Computed values

At the r²SCAN level, LaAg2PuO2Se2 (space group P4mm, No. 99) shows a largest spin moment within a sphere of 4.37 μB.

According to r²SCAN, YNi2 (space group P6/mmm, No. 191) has a largest spin moment within a sphere of 0.40 μB.

According to r2SCAN+U+rVV10, K2NaCrCl6 (space group Fm-3m, No. 225) has a largest spin moment within a sphere of 2.72 μB.

According to r²SCAN, MnRuIrSi (space group F-43m, No. 216) has a largest spin moment within a sphere of 3.62 μB.